Compound & System & Theory & Remark & Transition-state energy relative to the separated reactants [eV] & Activation barrier relative to the adsorbed state [eV] & Transition-state energy difference between the inhibited and uninhibited surfaces (inhibited − uninhibited, each at its best site) [eV] & ΔE_rxn (separated reactants → adsorbed products) [eV] & ΔE_rxn (separated reactants → separated products) [eV] \\
\hline
non-crystalline SiO2 with 4.1 surface OH groups per square nanometer & reaction O-H* + MoCl5 → O-MoCl4* + HCl at a full inhibitor layer of tris(dimethylamino)(methyl)silane (bound by SiMe(NMe2)3 + H* → SiC5H15N2* + C2H7N; 1.4 per nm²), less one molecule per cell,, 1.45 nm² supercell & rev-vdW-DF2//r2SCAN+rVV10 & not checked against measurements; one patch of a glass that a learned potential made; the slab has a lower form & -0.40 & 0.72 & -0.09 & -0.58 & -0.24 \\